## Si/graphene (single atom, free-standing sheet, C₆-ring vacancy with its 6 edge atoms replaced by O), at the transition state for passing through
r2SCAN+rVV10 results
remark: bonds of the sheet break open
distance along the surface normal from the sheet mid-plane: 0.01 Å
Bader charge q on the Si atom: 1.04 e
m_Si within the PAW augmentation sphere: 0.21 μ_B
closest Si···O contact distance between guest and sheet: 1.71 Å
largest sheet-atom displacement: 0.50 Å
strain energy of the sheet: 2.79 eV

## single Pb adatom on suspended monolayer 1H (trigonal prismatic) MoS2 with one Mo site occupied by Re, where it lands
r2SCAN+rVV10 results
remark: this method missed its lab check
atom–sheet distance, measured from the sheet's mid-plane: 4.15 Å

## one Re atom on free-standing monolayer 1H-WS2 with a vacancy of one W and all its six S neighbours, where it lands
r2SCAN+rVV10 results
remark: this method missed its lab check
atom–sheet distance, measured from the sheet's mid-plane: 0.00 Å

## one Ar atom on free-standing graphene with a trivacancy, in its physisorption well
r2SCAN+rVV10 results
distance along the surface normal from the sheet mid-plane: 2.99 Å
lateral dist. to defect center: 0.07 Å
Bader charge q on the Ar atom: -0.01 e
closest Ar···C contact distance between guest and sheet: 3.38 Å
largest sheet-atom displacement: 0.03 Å
total spin moment M_s: 1 μ_B

## single Na adatom on freestanding graphene with one C vacancy, lattice expanded 4% in both in-plane directions, at the transition state for passing through
r2SCAN+rVV10 results
atom–sheet distance, measured from the sheet's mid-plane: 0.01 Å
Na Bader charge: 0.80 e
Hirshfeld moment on Na: 0.09 μ_B
total magnetization: 1 μ_B
nearest-neighbor Na–C distance: 1.95 Å
distortion energy of the sheet: 1.81 eV